Computed values

| Crystal | Space group | Case | Method | Remark | Result |
|---|---|---|---|---|---|
| reaction Rh(MeCp)(chd)* → Rh(MeCp)* + chd* on Rh(111) | - | chd: 1,3-cyclohexadiene | r2SCAN+rVV10//rev-vdW-DF2 | the same calculation in rev-vdW-DF2 missed its lab check; the energy of spin polarization is rev-vdW-DF2's; the saddle is mainly another motion than the bond's breaking; the slab's lower magnetic state isn't used | E_TS − E_IS, with the adsorbed reactant as initial state 1.06 eV; E_TS − E(gas-phase reactant) -0.67 eV |
| gas-phase dissociative electron attachment e⁻ + SnMeCl → SnCl⁻ + CH3 | - | - | B2GP-PLYP-D3(BJ)//ωB97X-D3(BJ) | not checked against measurements | thermodynamic threshold (T = 0 K) 1.03 eV |
| Cl-covered Ir(111) (3.9 Cl atoms per nm² on the terrace) | - | etch step *IrCl2 + *Cl → IrCl3(g) (the Ir is an adatom, and takes Cl from the terrace), 1.02 nm² cell | rev-vdW-DF2//r2SCAN+rVV10 | not checked against measurements; the open-shell product is less sure | energy of reaction with the products at infinite separation 4.26 eV; ΔE_des of the gaseous product 4.36 eV |
| gas-phase protolysis Ir(C2H4)2Cp + CH3OH → Ir(C2H4)2(CH3O) + CpH | - | - | ωB97M-V//ωB97X-D3(BJ) | this method missed its lab check on activation energies; the saddle lies below the separated products | Δ‡H at 298 K (singlet PES, referenced to separated reactants) 127.4 kJ/mol |
| clean W(110) | - | reaction Si2Cl6 → Si(SiCl3)Cl2* + Cl* at a full inhibitor layer of aniline (bound by aniline → C6H6N* + ½ H2; 2.0 per nm²), 1.48 nm² cell, gas at 10 Pa | transition-state theory on optB88-vdW//r2SCAN+rVV10 | not checked against measurements; from a constrained structure, not a true saddle; other bonds change too; with estimated vibrations | Arrhenius activation energy at 400 °C, relative to the adsorbed state 0.18 eV; log10(k/s⁻¹) from the adsorbed state at 400 °C 11.8; log10 of the rate constant of the reverse reaction in s⁻¹ at 400 °C 12.7; log10 of the one-way (forward) rate per site in s⁻¹ at 400 °C, with no reverse reaction 4.1 |
| 2H-MoS2 | - | C_{S}–Cl_{S}, 2H polytype, at the measured lattice, charge -1, C3v symmetry, local vibrational mode: the highest of 2, 2-fold degenerate | RPBE | - | harmonic vibrational frequency 636 cm⁻¹ |
| Si-substituted InAs (F-43m, 3.7% Si occupancy on the In site, 6.6×10²⁰ cm⁻³) | - | periodic array of neutral dopants, at the undoped r2SCAN+rVV10 lattice, no spin-orbit coupling | r2SCAN | not checked against measurements | electron–dopant scattering potential (rms matrix element × cell volume) for states 0.60 Å⁻¹ apart and 1.21 eV from the band edge 230 eV Å³ |
| rutile GeO2 | P42/mnm, no. 136 | point defect Va_{O}, charge +1, spin 1/2, about C2v symmetry, nucleus: O with 3 Ge at 1.85 to 1.95 Å, 3.35 Å from the atom with the most spin, mean of 4 alike | HSE06 | this charge is never the stable one | isotropic part of the ¹⁷O hyperfine tensor -12.6 MHz; ¹⁷O dipolar hyperfine coupling T (A∥ = a_iso + 2T) -2.28 MHz; eQV_zz/h at the ¹⁷O nucleus 7.51 MHz; η_Q 0.22; local spin population from Voronoi analysis 0.018 electrons; integrated s spin density inside the atomic PAW sphere 0.001 electrons |
| dissociation of gaseous SiO(OH) into SiO and OH | - | - | r2SCAN-D4//ωB97X-D3(BJ) | not checked against measurements | BDE(0 K) 2.85 eV |
| Si dangling bond with three Si back-bonds in the near-interface region of Si(001) covered by HfO2 | - | 0.7 Å into the Si from interface 2, the lower (001) face of Si against HfO2, total charge 0, reaction: Si• + NH3 → Si-NH2 + H | r2SCAN+rVV10 + transition-state theory with a kT/h prefactor | one path at one site in one model; the released atom ends up bonded, not free; more than one step, with one saddle converged; not checked against measurements | log10(k_f/s⁻¹) with zero-point energy correction at 125 °C 1.6; log10(k_f/s⁻¹) with zero-point energy correction at 400 °C 6.4; base-10 logarithm of the reverse rate constant (s⁻¹) including zero-point energy at 125 °C -1.4; base-10 logarithm of the reverse rate constant (s⁻¹) including zero-point energy at 400 °C 4.7 |
| Ir ad-cluster of 3 atoms on Mo(110) | - | lowest form found, unreacted with the surface | r2SCAN+rVV10 | this method missed its lab check | cluster binding energy per atom vs. separated adatoms on the surface (positive = bound) 0.13 eV; adatom detachment energy (one atom, final state an isolated adatom) 0.35 eV; excess energy per atom relative to the bulk metal 0.03 eV; E_b = (E_slab + n E_atom − E_cluster/slab)/n 7.55 eV |
| Pt(CH3)2(ads) → Pt(CH2)(CH3)(ads) + H(ads) on Si-terminated PtSi(011) (axes b < a < c) | - | - | harmonic transition-state theory on r2SCAN+rVV10//rev-vdW-DF2 | the same calculation in rev-vdW-DF2 missed its lab check on barriers; a pose with a barely broken bond is lower | log10 of the rate constant of the forward reaction in s⁻¹ at 200 °C -3.8; log10 of the rate constant of the forward reaction in s⁻¹ at 300 °C -1.0; log10 of the rate constant of the forward reaction in s⁻¹ at 400 °C 1.0 |